Computed values

We ran r2SCAN+rVV10 on Cs2SeI6 (Fm-3m, cubic) and found that its density-of-states mass of conduction electrons is 0.61 m_e, its Nc at room temperature is 1.2e+19 cm^-3, its energy offset of the second conduction band from the first is 1.33 eV, its effective hole mass is 1.1 m_e, its hole density-of-states effective mass is 4.2 m_e and its 300 K effective density of valence-band states NV is 2.2e+20 cm^-3.
We ran r2SCAN+rVV10 on K2TcBrCl5 (I4mm, tetragonal) and found that its mh (∥ ab) is 1.5 m_e.
When the La-Mg-Ir-In compound LaMgIrIn3 (Pmma, orthorhombic) is calculated with r2SCAN, the density of states at the Fermi energy including spin-orbit interaction is 0.42 per eV per atom.
We ran r2SCAN on the Y-Zr-Cu compound YZrCu3 (Cmcm, orthorhombic) and found that its plasma frequency is 3.42 eV, its rms electron group velocity at EF is 3.40 ×10⁵ m/s, its ρ0 × λ is 15.7 ×10⁻¹⁶ Ω m², its lowest free-carrier plasma energy is 2.34 eV, its largest intraband plasma frequency is 4.02 eV and its resistivity × MFP along the best axis is 11.2 ×10⁻¹⁶ Ω m².
When NaCa2IO6 (P2_1/c, monoclinic) is calculated with r2SCAN shifted to the HSE06 gap, the 589 nm refractive index for polarization 15° off the c-axis is 1.79, the refractive index along the b axis at 589 nm is 1.80 and the principal refractive index at 589 nm (19° from a) is 1.81.
When CoSbTe3 (Pnma) is calculated with r2SCAN+rVV10, the Te 5s-band center vs. EF (occupied states) is -11.73 eV, the 5p orbital population per Te atom (occupied states) is 4.2 and the Te 5p-band center vs. EF (occupied states) is -3.46 eV.
We ran r2SCAN+rVV10 on Ag2GeTe3 (Cc, monoclinic) and found that its electron effective mass at 9° from the c axis is 0.063 m_e and its electron effective mass perpendicular to that direction is 0.12 m_e.
When CsTlNbBr6 (cesium thallium niobium bromide) (C2/c, monoclinic) is calculated with r2SCAN+rVV10, the formation energy from the elements is -1.22 eV/atom.
We ran r2SCAN on BiSc4Se3 (Pmmm) and found that its density of states at the Fermi energy including spin-orbit interaction is 0.60 per eV per atom.
When K2AgI3 (Pnma) is calculated with r2SCAN+rVV10, the bulk/shear modulus ratio is 2.25, the compressional wave velocity is 2.49 km/s, the transverse speed of sound is 1.31 km/s, the mean sound speed is 1.47 km/s, the Debye temperature (ΘD) is 130 K and the minimum lattice contribution to the thermal conductivity is 0.25 W m⁻¹ K⁻¹.
When MgMnP2O7 (P2_1/c, monoclinic) is calculated with r2SCAN+U, the VB1–VB2 splitting in the spin channel of the VBM is 0.16 eV.
When La4Ag2N (lanthanum silver nitride) (I4/mmm, tetragonal) is calculated with r2SCAN, the saturation magnetic polarisation Js is 0.022 T and the spin polarization at the Fermi level is -7 %.
When Na2PdO2 (Immm) is calculated with r2SCAN, the average Bader charge of Na is 0.85 e, the average Bader charge of Pd is 0.63 e and the average Bader charge of O is -1.17 e.
When rhodochrosite (manganese carbonate) is calculated with r2SCAN+U shifted to the HSE06 gap, the direct absorption onset at α = 1 μm⁻¹ is 5.61 eV, the calculated onset–gap separation (E_onset − E_gap) is 0.19 eV, the direct absorption onset at α = 10 μm⁻¹ is 5.87 eV, the α_direct at λ = 589 nm is 0.00 per μm and the ideal solar cell efficiency for a 0.5 μm thick absorber with direct absorption only is 0.0 %.
When CaRh5As2 (calcium rhodium arsenide) (Immm, orthorhombic) is calculated with r2SCAN, the real permittivity ε′ at 633 nm is -4.7 and the imaginary part of the dielectric constant at a wavelength of 633 nm is 21.
When Tl3ICl2 (Immm, orthorhombic) is calculated with r2SCAN+SOC, the SOC-induced valence-band spin splitting is 0.00 meV, the linear-in-k valence-band spin-splitting parameter is 0.00 eV Å, the conduction-band spin splitting is 0.00 meV and the conduction band spin splitting parameter αc is 0.00 eV Å.